Simulation summary

Crystal  Symmetry  System  Functional  S (undoped, T = 300 K, consensus of the CRTA and DOS scattering models) [uV/K]
Hg2SSe  #122  temperature: 300, bands: hse06  derived from Boltzmann transport at a constant relaxation time (r²SCAN's bands fitted to HSE06's, with spin-orbit coupling), and from Boltzmann transport with scattering in proportion to the density of states (r²SCAN's bands fitted to HSE06's, with spin-orbit coupling)  -51